First-principles data

crystal & symmetry & system & method & remark & zero-field splitting D (spin-spin part only) [MHz] & size of the zero-field splitting E (spin-spin part only) [MHz] \\
\hline
cubic carbon & Fd$\bar{3}$m & substitutional F dopant, defect charge -1, total spin 1, approximate point group C3v & hybrid DFT (HSE06) & such values missed their lab check; not corrected for spin contamination & 3339 & 0.00 \\
c-silicon & - & defect pair of a monovacancy and a Li interstitial, net charge +1, S = 1 spin state, roughly Cs-symmetric & PBEsol on HSE06 geometries & such values missed their lab check; not corrected for spin contamination; values under 150 MHz may be the supercell's & 603 & 18 \\
4H-silicon carbide & - & defect pair of a F substitutional on C and a Si vacancy, polytype: 4H, defect charge: +2, total spin: 3/2, Si site: hexagonal, C site: quasi-cubic, approx. defect point group: Cs & PBEsol on HSE06 geometries & such values missed their lab check; a state with opposed spins is lower; not HSE06's ground state; not corrected for spin contamination & 1183 & 0.00 \\
alpha-quartz silica & P3$_{2}$21 & defect pair of an Al substitutional on Si and a N substitutional on O, 0 charge state, S = 1, near-C1 symmetry & hybrid DFT (HSE06) & such values missed their lab check; not corrected for spin contamination; values under 150 MHz may be the supercell's & 50011 & 57 \\